Simulation summary

DFT-HSE06 run on chalcopyrite ZnSnP2 (I-42d), Te substituting for Zn, 25% Te finished: calculated width of the largest electronic gap close to EF = 0.740 eV, calculated E_gap (HOMO-LUMO) = 0.740 eV; vs experimental value: undoped ZnSnP2 (I-42d): band gap 1.45 eV (298 K)